Formula, Symmetry, Case, Theory, Remark, Result
wurtzite gallium nitride, "P6₃mc, hexagonal", "complex formed by a phosphorus-for-nitrogen substitution and an iron-for-gallium substitution, charge -1, spin 2, about Cs symmetry, nucleus: Ga with 4 N at 1.90 to 1.96 Å, 3.22 Å from the atom with the most spin, mean of 2 alike", PBEsol on HSE06 geometries, -, quadrupole coupling eQVzz/h of ⁶⁹Ga -11.7 MHz; net spin on the atom (in its Voronoi cell) 0.011 electrons
β-gallium oxide, -, "complex formed by a sulfur-for-oxygen substitution and a sulfur-for-oxygen substitution, charge +1, spin 1/2, on the O site with 3 Ga at a mean 1.91 Å and the O site with 3 Ga at a mean 1.91 Å, about Ci symmetry, nucleus: Ga with 3 O at 1.81 to 1.83 Å and 1 S at 2.22 Å, 2.22 Å from the atom with the most spin, mean of 2 alike", HSE06, this charge is never the stable one, quadrupole coupling eQVzz/h of ⁶⁹Ga 25.1 MHz; field-gradient asymmetry η 0.66; net spin on the atom (in its Voronoi cell) -0.002 electrons; net s spin on the atom (in its PAW sphere) -0.002 electrons; net p spin on the atom (in its PAW sphere) -0.003 electrons